DFT results

ωB97M-V//ωB97X-D3(BJ) gives the gas-phase ion-pair formation e⁻ + GaMe(NHtBu) → GaMe⁺ + NHtBu⁻ + e⁻ (remark: not checked against measurements) a thermodynamic threshold (T = 0 K) of 8.87 eV. B2GP-PLYP-D3(BJ)//ωB97X-D3(BJ) predicts that the gas-phase dissociative electron attachment e⁻ + SiCpCl → SiCp + Cl⁻ (remark: not checked against measurements) has a thermodynamic threshold (T = 0 K) of 0.99 eV. B2GP-PLYP-D3(BJ)//ωB97X-D3(BJ) predicts that the gas-phase dissociative ionization e⁻ + Ir(MeCp)(CO)2 → Ir(CO)2⁺ + MeCp + 2 e⁻ (remark: not checked against measurements; a ground state's spin is unsure) has a thermodynamic threshold (T = 0 K) of 12.92 eV. ωB97M-V//ωB97X-D3(BJ) predicts that the gas-phase dissociative ionization e⁻ + tBuCl → tBu + Cl⁺ + 2 e⁻ (parent molecule: tert-butyl chloride) has a thermodynamic threshold (T = 0 K) of 16.60 eV. B2GP-PLYP-D3(BJ)//ωB97X-D3(BJ) gives dissociative electron attachment to gas-phase RuH₂(PF₃)₄ producing RuH₂(PF₃)₃⁻ and PF₃ (remark: not checked against measurements) a thermodynamic threshold (T = 0 K) of -0.34 eV. ωB97M-V//ωB97X-D3(BJ) predicts that the gas-phase dissociative ionization e⁻ + SiMe3I → SiMe3 + I⁺ + 2 e⁻ (remark: not checked against measurements) has a thermodynamic threshold (T = 0 K) of 13.86 eV. r2SCAN-D4//ωB97X-D3(BJ) gives the gas-phase dissociative ionization e⁻ + GeF2(OH)2 → GeF2(OH)⁺ + OH + 2 e⁻ (remark: not checked against measurements) a thermodynamic threshold (T = 0 K) of 13.55 eV. B2GP-PLYP-D3(BJ)//ωB97X-D3(BJ) predicts that the gas-phase dissociative ionization e⁻ + InF3(C2H4) → InF3 + C2H4⁺ + 2 e⁻ (remark: not checked against measurements) has a thermodynamic threshold (T = 0 K) of 11.07 eV. B2GP-PLYP-D3(BJ)//ωB97X-D3(BJ) predicts that ion-pair production in the gas phase (e + WF₄(OH) → WF₃(OH)⁺ + F⁻ + e) (remark: not checked against measurements) has a thermodynamic threshold (T = 0 K) of 9.73 eV. ωB97M-V//ωB97X-D3(BJ) gives the gas-phase dissociative electron attachment e⁻ + C5F10O → i-C3F7⁻ + CF3CO (parent molecule: perfluoro(3-methyl-2-butanone)) (remark: not checked against measurements) a thermodynamic threshold (T = 0 K) of 0.72 eV. ωB97M-V//ωB97X-D3(BJ) predicts that the gas-phase ion-pair formation e⁻ + CFBrI → CFBr⁺ + I⁻ + e⁻ (remark: not checked against measurements) has a thermodynamic threshold (T = 0 K) of 8.09 eV. ωB97M-V//ωB97X-D3(BJ) predicts that dissociative electron ionisation of an isolated CF₂I molecule giving neutral CFI, F⁺ and 2 outgoing electrons (remark: not checked against measurements) has a thermodynamic threshold (T = 0 K) of 21.57 eV. PBE0-D3(BJ)//ωB97X-D3(BJ) gives the Cl-loss channel forming MoCl₅⁻ in DEA to gaseous MoCl₆ (remark: not checked against measurements) a thermodynamic threshold (T = 0 K) of -2.79 eV. CCSD(T)//ωB97X-D3(BJ) gives the gas-phase dissociative electron attachment e⁻ + GeHFCl → GeHCl + F⁻ (remark: not checked against measurements) a thermodynamic threshold (T = 0 K) of 0.46 eV. B2GP-PLYP-D3(BJ)//ωB97X-D3(BJ) gives the gas-phase DEA reaction CH₄ + e⁻ → CH₃ + H⁻ (remark: not checked against measurements) a thermodynamic threshold (T = 0 K) of 3.85 eV. PBE0-D3(BJ)//ωB97X-D3(BJ) gives the gas-phase dissociative ionization e⁻ + SiCpF3 → SiF3 + Cp⁺ + 2 e⁻ (remark: not checked against measurements) a thermodynamic threshold (T = 0 K) of 11.59 eV. r2SCAN-D4//ωB97X-D3(BJ) gives the gas-phase dissociative ionization e⁻ + RuMeF2 → RuMeF⁺ + F + 2 e⁻ (remark: not checked against measurements) a thermodynamic threshold (T = 0 K) of 13.20 eV. B2GP-PLYP-D3(BJ)//ωB97X-D3(BJ) predicts that the gas-phase dissociative electron attachment e⁻ + Si(allyl)Me3 → Si(allyl)Me2 + CH3⁻ (remark: not checked against measurements) has a thermodynamic threshold (T = 0 K) of 3.88 eV. CCSD(T)//ωB97X-D3(BJ) gives the gas-phase ion-pair formation e⁻ + AlCl2(OMe) → AlCl(OMe)⁺ + Cl⁻ + e⁻ (remark: not checked against measurements) a thermodynamic threshold (T = 0 K) of 8.82 eV. ωB97M-V//ωB97X-D3(BJ) predicts that the gas-phase dissociative ionization e⁻ + HfCp(NH2)2 → HfCp(NH2)⁺ + NH2 + 2 e⁻ (remark: not checked against measurements) has a thermodynamic threshold (T = 0 K) of 10.36 eV. r2SCAN-D4//ωB97X-D3(BJ) gives the gas-phase dissociative ionization e⁻ + Al(PH3) → Al + PH3⁺ + 2 e⁻ (remark: not checked against measurements) a thermodynamic threshold (T = 0 K) of 10.14 eV. CCSD(T)//ωB97X-D3(BJ) predicts that the gas-phase DEA reaction PbOCl + e⁻ → PbCl + O⁻ (remark: not checked against measurements) has a thermodynamic threshold (T = 0 K) of 1.22 eV. B2GP-PLYP-D3(BJ)//ωB97X-D3(BJ) gives the gas-phase ion-pair formation e⁻ + WO2H(OiPr) → W(O)H(OiPr)⁺ + O⁻ + e⁻ (remark: not checked against measurements) a thermodynamic threshold (T = 0 K) of 13.67 eV. B2GP-PLYP-D3(BJ)//ωB97X-D3(BJ) gives the gas-phase dissociative ionization e⁻ + SiPhF2 → SiPhF + F⁺ + 2 e⁻ (remark: not checked against measurements) a thermodynamic threshold (T = 0 K) of 22.42 eV. CCSD(T)//ωB97X-D3(BJ) gives the gas-phase dissociative ionization e⁻ + ZrCl3(OMe) → ZrCl2(OMe)⁺ + Cl + 2 e⁻ (remark: not checked against measurements) a thermodynamic threshold (T = 0 K) of 12.16 eV. PBE0-D3(BJ)//ωB97X-D3(BJ) predicts that dissociative electron ionisation of an isolated SbHCl₂ molecule giving neutral SbHCl, Cl⁺ and 2 outgoing electrons (remark: not checked against measurements) has a thermodynamic threshold (T = 0 K) of 16.26 eV. B2GP-PLYP-D3(BJ)//ωB97X-D3(BJ) predicts that the gas-phase ion-pair formation e⁻ + BF(NH2)2 → B(NH2)2⁺ + F⁻ + e⁻ (remark: not checked against measurements) has a thermodynamic threshold (T = 0 K) of 9.59 eV. r2SCAN-D4//ωB97X-D3(BJ) gives the gas-phase dissociative ionization e⁻ + Ni(C2H4)(CO)3 → Ni(C2H4)(CO)2 + CO⁺ + 2 e⁻ (remark: not checked against measurements) a thermodynamic threshold (T = 0 K) of 14.79 eV. PBE0-D3(BJ)//ωB97X-D3(BJ) gives the gas-phase DEA process e⁻ + Mn(OAc) → Mn + OAc⁻ (remark: not checked against measurements) a thermodynamic threshold (T = 0 K) of 0.75 eV. PBE0-D3(BJ)//ωB97X-D3(BJ) gives the gas-phase ion-pair formation e⁻ + BMe2(OH) → BMe(OH)⁺ + CH3⁻ + e⁻ (remark: not checked against measurements) a thermodynamic threshold (T = 0 K) of 10.61 eV. ωB97M-V//ωB97X-D3(BJ) gives the Cl-loss channel forming WFCl₃⁻ in DEA to gaseous WFCl₄ (remark: not checked against measurements) a thermodynamic threshold (T = 0 K) of 0.65 eV. ωB97M-V//ωB97X-D3(BJ) predicts that the gas-phase ion-pair formation e⁻ + Al(tBu)2 → Al(tBu)⁺ + tBu⁻ + e⁻ (remark: not checked against measurements) has a thermodynamic threshold (T = 0 K) of 8.28 eV.